r²SCAN gives VNi$_{9}$Si$_{2}$ (vanadium nickel silicide) (#123) a nearest neighbours (Ni–Si) of 2.44 Å, a nearest neighbours (Ni–Ni) of 2.45 Å and a nearest neighbours (V–Ni) of 2.46 Å. r²SCAN gives the Ca-Pd-Zn-Ga compound Ca$_{2}$Pd$_{2}$ZnGa (#72) a states at the Fermi level of 0.49 per eV per atom. r²SCAN gives the Y-Ir-In compound Y$_{3}$Ir$_{2}$In (#123) a reflectance (450 nm) of 41 %, a reflectance (550 nm) of 47 %, a reflectance (633 nm) of 53 % and a reflectance (650 nm) of 53 %. r2SCAN+U predicts that Mn$_{3}$OF$_{8}$ (#2) has an energy above hull of 55 meV/atom and a density of 3.90 g/cm³. r2SCAN+SOC predicts that ScAuGeS$_{3}$ (#63) has a valence spin splitting of 0.00 meV, a valence spin splitting coefficient α of 0.00 eV Å, a conduction spin splitting of 0.00 meV and a conduction spin splitting coefficient α of 0.00 eV Å. HSE gives Sr2UMoO6 (P21/c, monoclinic) a sizes of the largest moments within atomic spheres (Mo) of 1.69 μB and a sizes of the largest moments within atomic spheres (U) of 0.96 μB. r2SCAN+SOC gives C$_{14}$H$_{8}$Cl$_{2}$O$_{2}$ (#13) a valence spin splitting of 0.00 meV, a valence spin splitting coefficient α of 0.00 eV Å, a conduction spin splitting of 0.00 meV and a conduction spin splitting coefficient α of 0.00 eV Å. HSE predicts that PdPt$_{3}$S$_{8}$ (palladium platinum sulfide) (#166) has a calculated band gap of 0.99 eV.